We ran ωB97X-D3(BJ) on the prereaction complex for gas-phase formation of Hf(CH3CH2O)I3 and HI from HfI4 and CH3CH2OH by protonolysis (multiplicity: singlet) and found that its Hf-I distance (bond that the reaction breaks) is 2.71 Å, its Hf-I Mayer bond order (bond that the reaction breaks) is 1.02, its H-O distance (bond that the reaction breaks) is 0.97 Å, its H-O Mayer bond order (bond that the reaction breaks) is 0.92, its Hf-O distance (bond that the reaction forms) is 2.27 Å and its Hf-O Mayer bond order (bond that the reaction forms) is 0.36.